Computed values

TaI$_2$Cl$_2$ (Immm) was studied in r2SCAN+rVV10, where its crystal density equals 5.57 g/cm³, its decomposition energy ΔE$_d$ (compound minus competing phases) equals -18 meV/atom and its atomization energy per atom equals 3.89 eV atom⁻¹.
ThBiSb (Pnma) was studied in r2SCAN, where its crystal density equals 9.98 g/cm³, its decomposition energy ΔE$_d$ (compound minus competing phases) equals 26 meV/atom, its atomization energy per atom equals 4.39 eV atom⁻¹ and its Fermi-level density of states equals 0.11 per eV per atom.
Within r2SCAN, ScHfOs2 (Fm-3m) is found to have a crystal density of 15.02 g/cm³, a decomposition energy ΔE$_d$ (compound minus competing phases) of 11 meV/atom, an atomization energy per atom of 7.27 eV atom⁻¹ and a Fermi-level density of states of 0.58 per eV per atom.
Experimentally, KNiF3 (Pm-3m) has a density of 3.99 g/cm³ (perovskite). Within r2SCAN+U, perovskite potassium nickel trifluoride is found to have a crystal density of 3.97 g/cm³ and a decomposition energy ΔE$_d$ (compound minus competing phases) of -23 meV/atom.
Within r2SCAN+rVV10, SiB$_3$N$_3$H$_4$ (C2) is found to have a crystal density of 1.45 g/cm³ and an atomization energy per atom of 5.07 eV atom⁻¹.
Within r2SCAN, CsNb$_3$S$_6$ (P$\bar{6}$2m) is found to have a crystal density of 3.82 g/cm³, a decomposition energy ΔE$_d$ (compound minus competing phases) of -10 meV/atom, an atomization energy per atom of 5.19 eV atom⁻¹ and a Fermi-level density of states of 0.53 per eV per atom.
Within r2SCAN, Sr2AlSn5 (P4/mmm) is found to have a crystal density of 6.01 g/cm³, a decomposition energy ΔE$_d$ (compound minus competing phases) of 158 meV/atom, an atomization energy per atom of 3.23 eV atom⁻¹ and a Fermi-level density of states of 0.49 per eV per atom.
Within r2SCAN+rVV10, Rb$_3$Ag$_3$As$_2$ (R$\bar{3}$m) is found to have a crystal density of 5.20 g/cm³ and an atomization energy per atom of 2.68 eV atom⁻¹.